Computed values

## sodium cobalt pyrophosphate (space group P$\bar{4}$2$_1$m)
r²SCAN+U+rVV10 results
bulk modulus: 60 GPa

## SrCoO(AsO4) (space group C2/c)
r²SCAN+U results
calculated least direct gap: 1.79 eV

## Zn$_6$MoNb$_2$ (space group P6$_3$/mmc)
DFT-r2SCAN results
volume: 14.3 Å³ per atom

## spinel MgY$_2$Te$_4$
DFT-r2SCAN results
volume: 35.2 Å³ per atom

## RhW$_3$P$_2$ (space group Imm2)
r²SCAN+rVV10 results
magnetic moment: 0.00 μB per atom

## TaTiGaO$_6$ (space group P$\bar{4}$2$_1$m)
r²SCANh results
formation energy: -2.89 eV per atom

## MoO2Cl (space group Cm)
r²SCAN+rVV10 results
calculated band gap: 0.00 eV

## IrMnB (space group Pmc2$_1$)
DFT-r2SCAN results
magnetic moment: 0.15 μB per atom